Computed values

## Ba2N2F (C2/c)
r²SCAN results
elastic constant (C44): 19.0 GPa
elastic constant (C55): 24.2 GPa
elastic constant (C66): 20.8 GPa
elastic constant (C15): 1.8 GPa
elastic constant (C25): -2.2 GPa
elastic constant (C35): 8.7 GPa